[HISS] O vacancy with added H near the interface of SiO2 on the polar faces of 4H-SiC (model 3), 0.8 Å from interface 1 on the amorphous SiO2 side, Si-face (0001) 4H-SiC/SiO2 interface (remark: one site in one model; not checked against measurements): passivation energy (negative if exothermic) relative to molecular H2, for E_F at the 4H-SiC mid-gap = 0.54 eV